Computed values

- caesium hexafluorozirconate [P-3m1, #164], (10-10) slab, film 21.4 angstroms in thickness: LDA surface energy 0.2 J/m^2